DFT results

Within RPBE on rescaled r²SCAN geometries, N bound to the Ti vacancy in AlTi₂C (space group P6₃/mmc, #194) (remark: not checked against measurements; the lone vacancy reconstructs, with one Al atom moved from its own site to a site of Ti) is found to have a log10 of the vacancies per host atom needed to trap half of the N (100 °C) of -3.8, a log10 of the vacancies per host atom needed to trap half of the N (400 °C) of -2.6 and a log10 of the vacancies per host atom needed to trap half of the N (800 °C) of -2.1.